Calculated properties

rVV10 run on HfTiSe2Te2 (Pm), +1% biaxial strain in the (100) plane finished: average volume per atom = 27.3 Å^3/atom